Computed values

With LAK on r2SCAN geometries, we obtain for an O atom (bonded to 2 Ga and 1 Zn; 2.64 Å from the defect) at an O vacancy holding one H (charge +1; as H on metal; the missing O was bonded to 2 In and 1 Ga; nearest metals Ga at 1.5 Å, In at 2.2 Å, In at 2.7 Å, Ga at 3.5 Å and Ga at 3.6 Å) in amorphous InGaZnO₄ generated with a cooling rate of 270 K/ps (remark: such values missed their lab check; a learned potential made the glass) an oxygen-17 quadrupolar coupling C_Q of 5.22 MHz.